{"compound": "Zn₇Pt", "space_group": "Fm3̄m, cubic", "system": "+1.5% equibiaxial strain in (110), other strain components zero", "method": "r²SCAN", "DOS within ~0.2 eV of EF [states/eV per atom]": 0.228, "mean in-plane stress σ∥ (positive = tensile) [GPa]": 3.755}